| formula | theory | γ_surf [J/m^2] |
|---|---|---|
| full-Heusler Co2FeAl(210) | DFT-r2SCAN | 2.77 |